As measured, VO2 (low-temperature phase, P21/c) has a highest zone-centre phonon of 710 cm⁻¹ (infrared-active, E perpendicular to a_m, infrared spectroscopy). We ran PET-OMat-S (machine-learned potential) on vanadium dioxide(R) (remark: doubtful: it relaxed to a cell whose proportions differ from the given one's by over 8%; without LO-TO splitting) and found that its ω_max(Γ) is 765 cm⁻¹.
When InGa4N4Sb (Cm) is calculated with PET-OMAD-S (machine-learned potential), the V/N is 14.6 Å^3/atom.
When Li2InAlS2Se2 (C2) is calculated with revTPSS (remark: doubtful: it includes the strain energy of another functional's geometry), the E_f is -1.07 eV atom⁻¹.
When CdMg2O3 (P3m1) is calculated with MACE-MPA-0 (machine-learned potential), the wavenumber of the lowest-lying optical phonon at the Brillouin zone centre (negative if imaginary) is 67.37 cm⁻¹.
We ran OFR2 on NaAuSnSe2 (P2/c) and found that its E_f is -0.51 eV atom⁻¹.
We ran PET-OMAD-S (machine-learned potential) on InAlPBi (P-4m2) and found that its E_f is -0.06 eV atom⁻¹.
When Si3Ge (Fm-3m) is calculated with DFT (LDA), the V/N is 15.2 Å^3/atom.
When RbAsCl3F (P1) is calculated with DFT (PBEsol), the cell length a is 5.116 Å, the unit-cell parameter b is 5.239 Å, the ρ_calc is 2.633 g/cc and the ⟨dNN⟩ is 2.320 Å.
We ran DFT (PBEsol) on Na2CdGeSe4 (I-42m) and found that its Debye temperature from elastic constants is 182.8 K.
We ran TASK on ScRuCo2C (P4/mmm) ((001)-plane biaxial strain: -2%) and found that its DOS near EF (about ±0.2 eV) is 0.300 states/eV per atom, its electron spin polarization in an energy window around EF is -56.10 % and its maximum atom-resolved spin moment is 0.640 Bohr magnetons.
We ran r2SCAN+SOC on Hf2Ta2C3 (I4/mmm) and found that its E_f is -0.79 eV atom⁻¹.
We ran DFT (PBEsol) on Ge5S4Te (I-4m2) and found that its computed VBM–CBM gap is 0.00 eV.